Relaxed structures from a DFT study of Mo(CO)6 adsorbed on Si(100)-(2×1), with one NH2 and one H on each dimer, and every NH2 on the same side of the row

They can include metastable forms and reference structures, such as a clean host or a free molecule. Learned potentials proposed many of the starting structures, and made any amorphous part.

A slab (C6H28MoN4O6Si56), relaxed in r2SCAN+rVV10 with the first 32 atoms held:
101
Lattice="10.8715 0 0 0 10.8715 0 0 0 32" pbc="T T F"
H 0.806 0.806 5.006
H 6.239 0.804 5
H 1.912 1.912 5.006
H 7.35 1.914 5
H 3.524 3.524 5.006
H 8.957 3.522 5
H 4.63 4.63 5.006
H 10.068 4.632 5
H 0.804 6.239 5
H 6.242 6.242 5.006
H 7.348 7.348 5.006
H 1.914 7.35 5
H 3.522 8.957 5
H 8.959 8.959 5.006
H 4.632 10.068 5
H 10.066 10.066 5.006
Si 0 0 5.928
Si 5.436 0 5.928
Si 2.718 2.718 5.928
Si 8.154 2.718 5.928
Si 0 5.436 5.928
Si 5.436 5.436 5.928
Si 2.718 8.154 5.928
Si 8.154 8.154 5.928
Si 4.077 1.359 7.287
Si 9.513 1.359 7.287
Si 1.359 4.077 7.287
Si 6.795 4.077 7.287
Si 4.077 6.795 7.287
Si 9.513 6.795 7.287
Si 1.359 9.513 7.287
Si 6.795 9.513 7.287
Si 8.132 0.024 8.64
Si 5.454 2.696 8.645
Si 10.851 2.743 8.645
Si 8.182 5.416 8.644
Si 2.693 5.457 8.645
Si 0.021 8.126 8.645
Si 5.412 8.176 8.64
Si 2.74 10.854 8.645
Si 1.365 1.371 9.926
Si 4.066 4.071 9.927
Si 6.798 6.8 9.915
Si 9.509 9.51 9.915
Si 6.798 1.361 10.076
Si 9.528 4.089 10.085
Si 1.348 6.78 10.085
Si 4.076 9.51 10.076
Si 5.448 5.425 11.221
Si 8.145 8.164 11.244
Si 0.012 10.861 11.221
Si 2.71 2.726 11.273
Si 8.169 2.723 11.464
Si 0.011 5.426 11.521
Si 2.714 8.139 11.464
Si 5.449 10.859 11.467
Si 9.6 1.286 12.692
Si 4.025 1.411 12.708
Si 6.736 4.146 12.713
Si 4.152 6.709 12.692
Si 9.427 6.881 12.732
Si 6.862 9.446 12.745
Si 1.292 9.573 12.712
Si 1.44 3.997 12.813
Si 2.234 0.487 13.912
Si 4.95 3.203 13.912
Si 7.62 5.959 13.934
Si 10.35 8.69 13.932
Si 0.491 2.163 13.989
Si 3.275 4.946 13.989
Si 5.9 7.646 13.955
Si 8.663 10.409 13.955
O 10.85 5.455 15.034
H 2.605 0.101 15.314
H 5.335 2.832 15.314
H 7.96 5.587 15.345
H 10.724 8.349 15.343
N 8.4 0.097 15.595
N 10.786 2.427 15.616
N 3.013 5.521 15.616
N 5.344 7.907 15.597
H 7.718 0.838 15.706
H 4.606 8.592 15.712
H 10.114 1.723 15.913
H 3.715 6.197 15.91
C 10.723 5.606 16.154
H 0.624 2.522 16.332
H 2.928 4.81 16.332
H 6.054 8.072 16.299
H 8.229 10.26 16.297
O 8.25 8.096 17.399
C 9.042 7.321 17.691
O 1.896 8.124 17.983
O 8.23 3.623 18.09
C 9.015 4.449 18.135
C 1.064 7.347 18.064
Mo 10.455 5.92 18.158
C 1.006 4.487 18.506
O 1.805 3.677 18.631
C 10.185 6.258 20.171
O 10.038 6.455 21.286

A slab (C6H28MoN4O6Si56), relaxed in r2SCAN+rVV10 with the first 32 atoms held:
101
Lattice="10.8715 0 0 0 10.8715 0 0 0 32" pbc="T T F"
H 0.806 0.806 5.006
H 6.239 0.804 5
H 1.912 1.912 5.006
H 7.35 1.914 5
H 3.524 3.524 5.006
H 8.957 3.522 5
H 4.63 4.63 5.006
H 10.068 4.632 5
H 0.804 6.239 5
H 6.242 6.242 5.006
H 7.348 7.348 5.006
H 1.914 7.35 5
H 3.522 8.957 5
H 8.959 8.959 5.006
H 4.632 10.068 5
H 10.066 10.066 5.006
Si 0 0 5.928
Si 5.436 0 5.928
Si 2.718 2.718 5.928
Si 8.154 2.718 5.928
Si 0 5.436 5.928
Si 5.436 5.436 5.928
Si 2.718 8.154 5.928
Si 8.154 8.154 5.928
Si 4.077 1.359 7.287
Si 9.513 1.359 7.287
Si 1.359 4.077 7.287
Si 6.795 4.077 7.287
Si 4.077 6.795 7.287
Si 9.513 6.795 7.287
Si 1.359 9.513 7.287
Si 6.795 9.513 7.287
Si 8.129 0.022 8.644
Si 5.458 2.69 8.643
Si 10.849 2.74 8.643
Si 8.176 5.418 8.645
Si 2.696 5.459 8.64
Si 0.016 8.133 8.645
Si 5.415 8.179 8.646
Si 2.746 10.85 8.644
Si 1.364 1.361 9.917
Si 4.074 4.073 9.913
Si 6.8 6.805 9.926
Si 9.501 9.508 9.927
Si 6.785 1.346 10.085
Si 9.509 4.074 10.078
Si 1.362 6.798 10.073
Si 4.091 9.525 10.088
Si 2.719 2.721 11.241
Si 5.446 5.422 11.222
Si 0.009 10.862 11.223
Si 8.141 8.165 11.271
Si 8.15 2.701 11.467
Si 0.009 5.43 11.465
Si 2.729 8.158 11.464
Si 5.45 10.863 11.521
Si 9.6 1.284 12.698
Si 4 1.442 12.738
Si 1.437 4.018 12.728
Si 6.726 4.136 12.715
Si 4.161 6.72 12.691
Si 9.456 6.854 12.711
Si 1.304 9.586 12.715
Si 6.879 9.441 12.814
Si 2.183 0.53 13.927
Si 4.913 3.255 13.941
Si 7.664 5.927 13.911
Si 10.397 8.636 13.923
Si 0.485 2.245 13.952
Si 3.224 4.975 13.96
Si 5.923 7.606 13.978
Si 8.737 10.377 13.984
O 5.524 0.11 15.257
H 2.532 0.164 15.335
H 8.033 5.548 15.315
H 10.772 8.262 15.326
H 5.287 2.921 15.353
N 0.118 2.716 15.584
N 2.94 5.522 15.598
N 5.341 7.868 15.605
N 8.63 0.023 15.652
H 10.6 3.638 15.724
H 2.31 6.31 15.696
H 8.005 0.792 15.854
H 4.692 7.144 15.907
H 10.472 2.039 16.132
C 5.167 0.061 16.34
H 2.672 4.808 16.265
H 6.057 7.97 16.314
H 8.524 10.18 16.36
O 2.259 8.845 17.413
O 2.816 2.679 17.61
C 3.044 9.61 17.727
C 3.392 1.723 17.846
Mo 4.529 0.06 18.284
C 5.74 9.335 18.686
C 6.076 1.306 18.778
O 6.441 8.451 18.879
O 6.96 1.987 19.028
C 3.832 0.081 20.22
O 3.439 0.096 21.292

A slab (C6H28MoN4O6Si56), relaxed in r2SCAN+rVV10 with the first 32 atoms held:
101
Lattice="10.8715 0 0 0 10.8715 0 0 0 32" pbc="T T F"
H 0.806 0.806 5.006
H 6.239 0.804 5
H 1.912 1.912 5.006
H 7.35 1.914 5
H 3.524 3.524 5.006
H 8.957 3.522 5
H 4.63 4.63 5.006
H 10.068 4.632 5
H 0.804 6.239 5
H 6.242 6.242 5.006
H 7.348 7.348 5.006
H 1.914 7.35 5
H 3.522 8.957 5
H 8.959 8.959 5.006
H 4.632 10.068 5
H 10.066 10.066 5.006
Si 0 0 5.928
Si 5.436 0 5.928
Si 2.718 2.718 5.928
Si 8.154 2.718 5.928
Si 0 5.436 5.928
Si 5.436 5.436 5.928
Si 2.718 8.154 5.928
Si 8.154 8.154 5.928
Si 4.077 1.359 7.287
Si 9.513 1.359 7.287
Si 1.359 4.077 7.287
Si 6.795 4.077 7.287
Si 4.077 6.795 7.287
Si 9.513 6.795 7.287
Si 1.359 9.513 7.287
Si 6.795 9.513 7.287
Si 8.131 0.023 8.645
Si 5.462 2.697 8.644
Si 10.849 2.74 8.642
Si 8.172 5.413 8.643
Si 2.697 5.458 8.645
Si 0.025 8.134 8.645
Si 5.413 8.177 8.643
Si 2.738 10.847 8.643
Si 1.353 1.353 9.919
Si 4.083 4.08 9.921
Si 6.789 6.794 9.922
Si 9.514 9.516 9.922
Si 6.797 1.36 10.084
Si 9.509 4.074 10.076
Si 1.365 6.8 10.082
Si 4.075 9.51 10.08
Si 2.734 2.698 11.222
Si 8.165 8.14 11.232
Si 10.866 0.003 11.252
Si 5.432 5.443 11.253
Si 8.163 2.711 11.486
Si 0.002 5.431 11.464
Si 2.73 8.15 11.489
Si 5.439 10.863 11.476
Si 4.017 1.424 12.729
Si 1.443 3.997 12.679
Si 6.727 4.144 12.72
Si 9.456 6.861 12.724
Si 6.878 9.432 12.708
Si 1.287 9.578 12.723
Si 9.59 1.294 12.758
Si 4.157 6.731 12.763
Si 2.208 0.505 13.93
Si 4.916 3.244 13.916
Si 7.661 5.931 13.934
Si 10.362 8.665 13.933
Si 0.537 2.24 13.957
Si 3.177 4.944 13.952
Si 5.979 7.66 13.98
Si 8.636 10.371 13.96
H 2.541 0.135 15.341
H 5.306 2.873 15.31
H 8.038 5.554 15.337
H 10.73 8.296 15.336
N 2.536 5.382 15.5
N 8.059 10.809 15.546
N 0.308 2.775 15.61
N 5.753 8.171 15.636
H 10.453 3.464 15.761
H 5.086 8.914 15.799
H 1.952 4.686 15.951
H 7.519 10.079 16.001
H 8.738 0.318 16.192
H 3.122 5.858 16.17
H 0.221 2.059 16.319
H 5.626 7.442 16.326
O 4.963 0.344 16.578
O 5.429 5.105 17.217
C 5.301 1.121 17.339
O 8.902 2.323 17.827
C 5.574 4.112 17.765
C 7.816 2.348 18.186
Mo 5.881 2.397 18.855
C 3.924 2.451 19.486
O 2.834 2.479 19.823
C 6.237 0.732 20.001
C 6.445 3.554 20.45
O 6.444 10.681 20.64
O 6.759 4.18 21.351

A slab (H28N4Si56), relaxed in r2SCAN+rVV10 with the first 32 atoms held:
88
Lattice="10.8715 0 0 0 10.8715 0 0 0 28" pbc="T T F"
H 0.806 0.806 5.006
H 6.239 0.804 5
H 1.912 1.912 5.006
H 7.35 1.914 5
H 3.524 3.524 5.006
H 8.957 3.522 5
H 4.63 4.63 5.006
H 10.068 4.632 5
H 0.804 6.239 5
H 6.242 6.242 5.006
H 7.348 7.348 5.006
H 1.914 7.35 5
H 3.522 8.957 5
H 8.959 8.959 5.006
H 4.632 10.068 5
H 10.066 10.066 5.006
Si 0 0 5.928
Si 5.436 0 5.928
Si 2.718 2.718 5.928
Si 8.154 2.718 5.928
Si 0 5.436 5.928
Si 5.436 5.436 5.928
Si 2.718 8.154 5.928
Si 8.154 8.154 5.928
Si 4.077 1.359 7.287
Si 9.513 1.359 7.287
Si 1.359 4.077 7.287
Si 6.795 4.077 7.287
Si 4.077 6.795 7.287
Si 9.513 6.795 7.287
Si 1.359 9.513 7.287
Si 6.795 9.513 7.287
Si 8.131 0.023 8.643
Si 5.454 2.694 8.644
Si 10.85 2.742 8.645
Si 8.18 5.416 8.642
Si 2.694 5.458 8.645
Si 0.02 8.128 8.642
Si 5.413 8.177 8.643
Si 2.742 10.854 8.644
Si 1.365 1.367 9.924
Si 4.07 4.071 9.924
Si 6.802 6.8 9.918
Si 9.508 9.506 9.918
Si 6.791 1.357 10.079
Si 9.517 4.083 10.083
Si 1.353 6.791 10.083
Si 4.079 9.516 10.079
Si 5.455 5.421 11.22
Si 0.015 10.853 11.22
Si 2.714 2.722 11.264
Si 8.15 8.158 11.252
Si 8.157 2.717 11.467
Si 0.002 5.434 11.499
Si 2.719 8.15 11.467
Si 5.445 10.863 11.484
Si 9.596 1.277 12.68
Si 4.013 1.423 12.728
Si 6.729 4.14 12.725
Si 4.159 6.712 12.68
Si 9.437 6.871 12.738
Si 1.296 9.579 12.725
Si 1.428 4.009 12.77
Si 6.867 9.44 12.755
Si 2.206 0.514 13.929
Si 4.922 3.23 13.929
Si 7.642 5.939 13.945
Si 10.369 8.666 13.945
Si 0.462 2.211 13.961
Si 3.226 4.974 13.961
Si 5.915 7.625 13.955
Si 8.683 10.392 13.955
H 2.578 0.131 15.331
H 5.306 2.858 15.331
H 8 5.577 15.353
H 10.732 8.307 15.353
N 10.688 2.624 15.516
N 2.813 5.619 15.517
N 8.431 0.08 15.599
N 5.356 7.878 15.599
H 7.716 0.787 15.721
H 4.647 8.592 15.72
H 10.1 1.915 15.941
H 3.522 6.208 15.94
H 0.408 3.058 16.209
H 2.384 5.026 16.211
H 6.065 7.998 16.31
H 8.313 10.242 16.311
